According to r2SCAN+rVV10, epitaxial Fe strained to the in-plane lattice of Ag(100) (3 atomic layers thick) has an electron work function of 3.80 eV, a nearest-neighbor distance from the first layer to substrate Ag of 2.74 angstrom, a net atomic charge from Bader analysis, per first-layer atom of 0.25 e, a layer-resolved Hirshfeld spin moment per atom of the top layer, absolute value of 3.23 Bohr magnetons and a top-layer εd relative to EF of -1.64 eV. At the rev-vdW-DF2 level, atomic H adlayer on Hf/N-terminated HfN(100) (simulation cell of 1.03 nm² in the surface plane) (remark: lies above a mixture of thinner and denser layers in rev-vdW-DF2; the program warned about an electronic state) shows a work function Φ at 7.8 nm⁻² of 4.66 eV and an average Bader charge per adsorbate at a coverage of 7.8 nm⁻² of -0.52 e. At the r2SCAN+rVV10 level, F-adsorbed Mo(100) (θ = 20.2 F/nm², initially adsorbate-free surface) (lateral cell area of 0.79 nm²) (remark: a rebuilt layer, which a real surface needn't reach; r2SCAN+rVV10's magnetism here may be an artefact; this method missed its lab check on level shifts) shows an electron work function of 6.43 eV and a modification-induced work function change, ΔΦ of 2.28 eV. According to rev-vdW-DF2, an adlayer of atomic Al on Al-terminated Al3Ta(110) (1.4 nm² cell) has a work function Φ at 0.7 nm⁻² of 4.09 eV, an average Bader charge per adsorbate at a coverage of 0.7 nm⁻² of 0.01 e, a work function Φ at 17.2 nm⁻² of 4.35 eV and an average Bader charge per adsorbate at a coverage of 17.2 nm⁻² of 0.03 e. At the rev-vdW-DF2 level, hydrogen adatom layer on the silicon-terminated (111) surface of TiSi2 in the C54 structure (simulation cell of 1.36 nm² in the surface plane) (remark: the surface itself rearranges) shows a work function Φ at 22.0 nm⁻² of 4.73 eV, an average Bader charge per adsorbate at a coverage of 22.0 nm⁻² of -0.60 e, a work function Φ at 23.5 nm⁻² of 4.61 eV and an average Bader charge per adsorbate at a coverage of 23.5 nm⁻² of -0.60 e. At the PBEsol on rescaled r2SCAN geometries level, an unsupported 0.66-nm-thick nanosheet with (100) faces, made of Co1 Si1 in P2_13, No. 198 (12-atomic-layer slab, Co/Si termination on both sides, each cut 1.32 Å above the adjacent Co/Si layer) (remark: this method missed its lab check on elements' work functions) shows a Φ of 4.72 eV. At the rev-vdW-DF2 level, BH adlayer on the Ru(0001) surface (simulation cell of 1.02 nm² in the surface plane) (remark: lies above a mixture of thinner and denser layers in rev-vdW-DF2) shows a work function Φ at 3.9 nm⁻² of 5.03 eV, an average Bader charge per adsorbate at a coverage of 3.9 nm⁻² of -0.07 e, a work function Φ at 9.8 nm⁻² of 5.57 eV and an average Bader charge per adsorbate at a coverage of 9.8 nm⁻² of -0.06 e. According to r2SCAN+rVV10, pseudomorphic Cu on graphene (3 atomic layers thick) has an electron work function of 5.05 eV, a nearest-neighbor distance from the first layer to substrate C of 3.33 angstrom, a net atomic charge from Bader analysis, per first-layer atom of -0.02 e, a layer-resolved Hirshfeld spin moment per atom of the top layer, absolute value of 0.00 Bohr magnetons and a top-layer εd relative to EF of -2.72 eV. According to rev-vdW-DF2, BH adlayer on the Ir(211) surface (simulation cell of 1.09 nm² in the surface plane) has a work function Φ at 11.0 nm⁻² of 5.70 eV, an average Bader charge per adsorbate at a coverage of 11.0 nm⁻² of 0.24 e, a work function Φ at 16.4 nm⁻² of 5.23 eV, an average Bader charge per adsorbate at a coverage of 16.4 nm⁻² of 0.24 e, a work function Φ at 18.3 nm⁻² of 5.08 eV and an average Bader charge per adsorbate at a coverage of 18.3 nm⁻² of 0.22 e. At the rev-vdW-DF2 level, OH adlayer on the Rh(111) surface (simulation cell of 1.01 nm² in the surface plane) shows a work function Φ at 1.0 nm⁻² of 4.97 eV, an average Bader charge per adsorbate at a coverage of 1.0 nm⁻² of -0.46 e, a work function Φ at 4.0 nm⁻² of 4.93 eV, an average Bader charge per adsorbate at a coverage of 4.0 nm⁻² of -0.43 e, a work function Φ at 7.9 nm⁻² of 5.27 eV and an average Bader charge per adsorbate at a coverage of 7.9 nm⁻² of -0.42 e. According to r²SCAN, a free-standing 0.59 nm diameter [100] nanowire of TiSi in Pnma (12 atoms per repeat, as Ti6Si6) (remark: this method missed its lab check on elements' work functions; partly reconstructed from the ideal cut; magnetic here, unlike the bulk, perhaps spuriously; counted from a Fermi level inside its gap) has a Φ of 3.73 eV. At the rev-vdW-DF2 level, NO adlayer on the Cu(111) surface (simulation cell of 0.9 nm² in the surface plane) shows a work function Φ at 1.1 nm⁻² of 5.22 eV, an average Bader charge per adsorbate at a coverage of 1.1 nm⁻² of -0.53 e, a work function Φ at 4.4 nm⁻² of 5.55 eV, an average Bader charge per adsorbate at a coverage of 4.4 nm⁻² of -0.46 e, a work function Φ at 6.7 nm⁻² of 5.81 eV and an average Bader charge per adsorbate at a coverage of 6.7 nm⁻² of -0.46 e. According to PBEsol on rescaled r2SCAN geometries, an unsupported 0.44-nm-thick nanosheet with (0001) faces, made of Nb1 Si2 in P6_222, No. 180 (2 ML thick) (remark: this method missed its lab check on elements' work functions) has a Φ of 4.41 eV. At the rev-vdW-DF2 level, atomic F adlayer on Si/Ti-terminated Ti5Si3(0001) (simulation cell of 1.44 nm² in the surface plane) (remark: the surface itself rearranges; lies above a mixture of thinner and denser layers in rev-vdW-DF2; the program warned about an electronic state) shows a work function Φ at 12.5 nm⁻² of 5.86 eV and an average Bader charge per adsorbate at a coverage of 12.5 nm⁻² of -0.80 e. According to rev-vdW-DF2//r2SCAN+rVV10, initially bare Al(110), after adsorbing 6.7 H per nm² (0.90 nm² cell) (remark: a rebuilt layer, which a real surface needn't reach; r2SCAN+rVV10 missed its lab check on level shifts) has an electron work function of 4.70 eV and a modification-induced work function change, ΔΦ of 0.44 eV. According to r2SCAN+rVV10, epitaxial Co strained to the in-plane lattice of Ru(0001) (2 atomic layers thick) has an electron work function of 4.46 eV, a nearest-neighbor distance from the first layer to substrate Ru of 2.59 angstrom, a net atomic charge from Bader analysis, per first-layer atom of 0.10 e, a layer-resolved Hirshfeld spin moment per atom of the top layer, absolute value of 1.96 Bohr magnetons and a top-layer εd relative to EF of -1.75 eV.